Ge vacancy near the SiO2/strained Si0.75Ge0.25(001) interface (in-plane lattice parameter of Si), distance into Si0.75Ge0.25 from interface 1: 7.7 Å, first coordination shell of 1 Ge and 3 Si
functional: hybrid DFT (HSE06)
remark: one site in one model; one charge is only metastable; this method missed its lab check
defect transition level above the valence band of Si0.75Ge0.25 for charge +1 → 0, without lattice relaxation after the transition: 0.15 eV
relaxation energy after the vertical transition from charge +1 to 0: 0.16 eV
defect transition level above the valence band of Si0.75Ge0.25 for charge 0 → +1, without lattice relaxation after the transition: -0.38 eV
relaxation energy after the vertical transition from charge 0 to +1: 0.37 eV
mass-weighted structural difference between the equilibrium geometries in charge states +1 and 0: 7.1 amu^½ Å

a Si vacancy near the interface of HfO2/SiO2 on Si0.75Ge0.25(001) strained to Si, 7.3 Å into the Si0.75Ge0.25 from interface 1, the upper (001) face of Si0.75Ge0.25 against SiO2, at a site bonded to 2 Ge + 2 Si
functional: hybrid DFT (HSE06)
remark: one site in one model; one charge is only metastable; a nearby site is lower; a lower state of another sort isn't counted; not converged with the cell's size; this method missed its lab check
defect transition level above the valence band of Si0.75Ge0.25 for charge +2 → +1, without lattice relaxation after the transition: -0.16 eV
relaxation energy after the vertical transition from charge +2 to +1: 0.17 eV
mass-weighted structural difference between the equilibrium geometries in charge states +2 and +1: 2.6 amu^½ Å

Si vacancy close to the interface of a Si0.75Ge0.25 epilayer pseudomorphically strained to Si(001), 3.4 Å into the Si from interface 1, at a site bonded to 4 Si
functional: hybrid DFT (HSE06)
remark: one site in one model; a nearby site is lower; a lower state of another sort isn't counted; this method missed its lab check
defect transition level above the valence band of Si0.75Ge0.25 for charge 0 → -1, without lattice relaxation after the transition: 0.69 eV
relaxation energy after the vertical transition from charge 0 to -1: 0.22 eV
defect transition level above the valence band of Si0.75Ge0.25 for charge -1 → 0, without lattice relaxation after the transition: 0.32 eV
relaxation energy after the vertical transition from charge -1 to 0: 0.14 eV
mass-weighted structural difference between the equilibrium geometries in charge states 0 and -1: 3.5 amu^½ Å